reactant-side complex (gas-phase ligand exchange, HfHF3 + AlH3 → HfH2F2 + AlH2F), in the singlet electronic state by ωB97X-D3(BJ) => Mayer bond order of the additional H–Al bond between the two reactants 0.63, Hirshfeld fragment charge (first reactant) -0.10 e